crystal & space group & case & method & remark & result \\
\hline
sinoite (N2OSi2) & - & Mn at the Si position (Mn_Si), lowest formation energy configuration for each q & DFT-r2SCAN & not checked against measurements & relaxation volume ΔV_rel of the 0 charge state 4.1 Å3 \\
AlN & - & Ru interstitial (Ru_i), lowest-energy structure on the migration pathway & DFT-PBEsol & a rival form or path lies close; not checked against measurements & relaxation volume in charge state +2 with the Fermi level at the valence band maximum 11.2 Å3; defect relaxation volume in charge state +2 at E_F = E_CBM 24.4 Å3 \\
VSi2 & P6222 & Si on V's site & DFT-r2SCAN & - & ΔV_rel, 162-site supercell 3.5 Å3; Bader charge on the Si antisite -0.05 e \\
MnP-type NiSi & Pnma & Ga at the Ni position neighboring a Ni vacancy (Ga_Ni–V_Ni), lowest-energy structure on the migration pathway & DFT-r2SCAN & a rival form or path lies close; not checked against measurements & relaxation volume 2.4 Å3 \\
alpha-Co & - & P substitutional (P_Co) & DFT-PBEsol & the same calculation in RPBE missed its lab check & relaxation volume -1.4 Å3; dE_f/dε for biaxial strain in the (001) plane, tension positive 32 meV/%; formation energy change per unit tensile strain under [100] uniaxial stress 9 meV/% \\
Pt & Fm-3m & H interstitial migration, at the highest-energy saddle point for 3D diffusion, H coordinated by 6 Pt & DFT-r2SCAN & run without spin, though r2SCAN would give the crystal moments; rough, from a coarse k-mesh & relaxation volume 3.6 Å3 \\
3C-SiC & F-43m & O on C's site, in its lowest form at each charge & DD-r2SCAN & not checked against measurements & relaxation volume in charge state +2 with the Fermi level at the valence band maximum -1.7 Å3; defect relaxation volume in charge state +2 at E_F = E_CBM -2.3 Å3; slope of defect formation energy vs. (001) biaxial tensile strain, charge state +2, Fermi level at VBM 33 meV/%; slope of defect formation energy vs. tensile strain, uniaxial stress along [110], charge +2, Fermi level at the valence band edge 17 meV/% \\
baddeleyite-type HfO2 & - & N at the O position neighboring a Cu interstitial (N_O–Cu_i), lowest formation energy configuration for each q & DFT-HSE06 & not checked against measurements & relaxation volume in charge state +2 with the Fermi level at the valence band maximum 7.5 Å3; defect relaxation volume in charge state +2 at E_F = E_CBM 7.6 Å3; slope of defect formation energy vs. (001) biaxial tensile strain, charge state +2, Fermi level at VBM -165 meV/%; slope of defect formation energy vs. tensile strain, uniaxial stress along [100], charge +2, Fermi level at the valence band edge -60 meV/% \\